- LiCu3ZrSe4 (P-43m): DFT-LDA (remark: doubtful: it includes the strain energy of another functional's geometry) heat of formation -0.68 eV atom⁻¹
- Mg4La2PtAg(1 1 0) surface (Amm2), 7.8 Å thin film: SCAN+rVV10 density of states within about 0.2 eV of the Fermi energy 0.716 states/eV per atom
- TiSi4C5 (Cm), P_{Si} defect (site 4 of 4), 1-in-12 replacement: MACE-MPA-0 (machine-learned potential) substitution energy 0.49 eV
- Nb2AlC MAX phase (P63/mmc), Sb_{Nb} defect, 1-in-16 replacement: PET-OMat-S (machine-learned potential) substitution energy 4.34 eV
- Mg3Pt3Zn2 (P63/mcm), Hg substituting for Zn, 1 in 8: HSE substitution energy 0.87 eV
- Zr4InN3 (P63/mmc), v_{N}^0 defect (site 1 of 2), vs. pure elements, 48 atoms/cell: PET-MAD-S 1.6 (machine-learned potential) energy of formation 3.12 eV
- Sr5Ga2Sb (Fmmm), neutral Sb-on-Ga antisite, 32-atom cell: GGA-PBEsol density of states within about 0.4 eV of the Fermi energy 0.763 states/eV per atom
- MgGa2Al2 (I4/mmm), Mg_{Al}^0 defect, supercell size: 45 atoms: GGA-PBEsol (remark: doubtful) density of states within about 0.4 eV of the Fermi energy 0.288 states/eV per atom
- BaIrIn2(1 1 0) surface (Cmcm), 4.1 Å thin film: r²SCAN density of states within about 0.2 eV of the Fermi energy 0.447 states/eV per atom
- ordered NaSn0.5Ge0.5F2Br (Pm): HSE electron band mass 0.71 m0
- TiPt4Ni3Si8 (Pm), Ni_{Pt}^0 defect (site 2 of 4), supercell size: 32 atoms: optB88-vdW density of states within about 0.4 eV of the Fermi energy 0.429 states/eV per atom
- ordered In0.25Al0.75P (R3m), Tl_{In} defect, 1-in-4 replacement: PET-OMat-S (machine-learned potential) substitution energy 1.01 eV
- Mg2NbPd3 (P4/mmm): r²SCAN cell length a 2.943 Å, c 10.90 Å, mass per unit volume 8.101 g cm⁻³, average distance from each atom to its closest neighbor 2.746 Å, shortest nearest-neighbor distance 2.725 Å
- ScGeSbTe4 (P1), v_{Ge}^0 defect (site 2 of 2), supercell size: 28 atoms: GGA-PBEsol calculated highest occupied to lowest unoccupied eigenvalue gap 0.000 eV
- mercury indium sulfide (I41/amd), S_{i}^0 defect, vs. pure elements, 28 atoms/cell: GGA-PBEsol energy of formation 1.39 eV
- beta-NiMn: PBEsol+DMFT largest long-lived d-shell local moment in the paramagnetic state 3.638 Bohr magnetons, maximum equal-time d-shell moment 3.771 Bohr magnetons
- ScZr3Sn2 (P-4m2), Sb_{Sn} defect, 1-in-8 replacement: HSE substitution energy -0.66 eV
- RhSnTe(0 0 1) surface (P21/c), 12.0 Å thin film: r²SCAN surface energy per unit area 0.82 J/m2
- AgInSn(1 1 0) surface (F-43m), 9.3 Å thin film: WC density of states within about 0.2 eV of the Fermi energy 0.361 states/eV per atom
- B3N2P (I-4m2), (100) surface, 8.3 Å film: r²SCAN surface energy per unit area 1.13 J/m2
- Pb5SnSe5S (Pm): r²SCAN calculated E_gap 0.37 eV
- ordered Cd0.4Zn0.6S0.6Se0.4 (Cm), Cd_{Zn}^0 defect (site 1 of 3), supercell size: 30 atoms: HSE mean outward relaxation of the nearest neighbours around the defect 0.143 Å, maximum change in position of a host atom 0.145 Å
- Co3OsGa (Cm): GGA-PBEsol cell volume per atom 11.4 Å³ per atom
- Sr3MgHf2Zr2Sb8 (C2/m): HSE (remark: doubtful: it includes the strain energy of another functional's geometry) mixing energy relative to Mg2HfZrSb4 and Sr2HfZrSb4 in the P2/m structure 22.20 meV/atom
- PtAgCu2 (P4/mmm): EAM (force field) (remark: doubtful: it relaxed to a cell whose proportions differ from the given one's by over 8%; without LO-TO splitting) ω_max(Γ) 222 cm^-1
- Sc3Co2In4 (P-6), Mn_{Co} defect (6-fold site), 1-in-6 replacement: MACE-MPA-0 (machine-learned potential) substitution energy 0.43 eV
- MoReS4 (Pm): r2SCAN+D3(BJ) heat of formation -0.78 eV atom⁻¹
- ordered ZnS0.6Te0.4 (R3m), Bi_{S} defect (site 3 of 3), 1-in-12 replacement: MACE-MPA-0 (machine-learned potential) substitution energy 2.38 eV
- Ti2NbPd8(0 0 1) surface (C2/m), 18.0 Å thin film: v2-sregTM calculated E_gap 0.00 eV
- ScZrBi (I4/mmm), v_{Sc}^0 defect, vs. pure elements, 30 atoms/cell: DFT-LDA energy of formation 1.90 eV
- TiWO3(0 0 1) surface (C2/m), 13.3 Å thin film: r2SCAN+D3(BJ) E_vac − EF 2.93 eV
- Zr2MoCu (P4/mmm): r²SCAN cell volume per atom 18.0 Å³ per atom